First-principles data

Q: What does PBEsol ΔSCF on r²SCAN+rVV10 geometries give for a C atom (in C2H5Ga; bonded to 2 H, C and Ga) of the adsorbed product of the step O-H* + O-GaEt2* → (O)2GaEt* + C2H6 (earlier: GaEt3 binds at O-H and loses Et as C2H6) on hydroxylated alpha-phase Al2O3 (0001) with 15.3 × 10¹⁴ bridging OH groups per cm² (adsorption density 0.73 nm⁻²) (remark: its lab check passed, but had no case like this; the product may have lower forms)?
A: The BE(C 1s) relative to E_vac of the surface prior to adsorption (single-line experimental calibration) is 288.49 eV.

Task: estimate the r²SCAN ΔSCF on r²SCAN+rVV10 geometries result for a C atom (bonded to 3 H and C; one of 2 alike) of intact adsorbed SiH3(NEt2) on hydroxylated monoclinic HfO2(-111), with 2.3 terminal OH and 2.3 bridging OH per nm² (coverage 0.76 per nm²) (remark: its lab check passed, but had no case like this).
Answer: BE(C 1s) relative to E_vac of the surface prior to adsorption (single-line experimental calibration) 289.51 eV

Task: estimate the r²SCAN ΔSCF on r²SCAN+rVV10 geometries result for a C atom (in a molecule with no bond to the surface; bonded to 2 O and C) of intact adsorbed acetic acid on hydroxylated α-quartz SiO2(0001) (9.7 geminal OH/nm²) (adsorption density 0.70 nm⁻²) (remark: its lab check passed, but had no case like this; less sure, as electrons probably drifted into a level that the hole pulls down).
Answer: BE(C 1s) relative to E_vac of the surface prior to adsorption (single-line experimental calibration) 295.60 eV

Task: estimate the r²SCAN ΔSCF on r²SCAN+rVV10 geometries result for a C atom (in C5H7O2; bonded to 3 H and C; one of 2 alike) of reacted acetylacetone (enol) (split into C5H7O2 (on Zn) and H (on O)) on bare wurtzite ZnO(10-10) (coverage 0.75 per nm²) (remark: other products may be lower).
Answer: BE(C 1s) relative to E_vac of the surface prior to adsorption (single-line experimental calibration) 290.27 eV

Q: What does PBEsol ΔSCF on r²SCAN+rVV10 geometries give for a C atom (in C2H6N; bonded to 3 H and N; one of 2 alike) of the adsorbed product of the step Ti(NMe2)4 → Ti(NMe2)3* + NMe2* on adsorbate-free Cu (100) facet (adsorption density 0.99 nm⁻²) (remark: its lab check passed, but had no case like this; the product may have lower forms)?
A: The C 1s core-level binding energy relative to E_F (calibrated against one experimental peak) is 285.16 eV.

Q: What does HSE06 ΔSCF on r²SCAN+rVV10 geometries give for a C atom (in a molecule with no bond to the surface; bonded to 3 H and C; one of 3 alike) of intact adsorbed (2,4-dimethylpentadienyl)(ethylcyclopentadienyl)ruthenium on (0001)-oriented β-Si3N4 with surface concentrations of 6.0 × 10¹⁴ NH2/cm² and 6.0 × 10¹⁴ NH/cm² (adsorption density 0.67 nm⁻²) (remark: its lab check passed, but had no case like this)?
A: The BE(C 1s) relative to E_vac of the surface prior to adsorption (single-line experimental calibration) is 289.81 eV.

Task: estimate the PBEsol ΔSCF on r²SCAN+rVV10 geometries result for a surface C atom (bonded to 3 H, and to F of the adsorbate; 2.6 Å above the adsorbate-free surface's top heavy atom) beside reacted F2 (split into CH3F (with CH3 from the slab, with no bond to the surface) and F (on Si)) on CH3-terminated Si(111) (one CH3 per surface Si atom) (adsorption density 0.87 nm⁻²) (remark: other products may be lower).
Answer: BE(C 1s) relative to E_vac of the surface prior to adsorption (single-line experimental calibration) 291.81 eV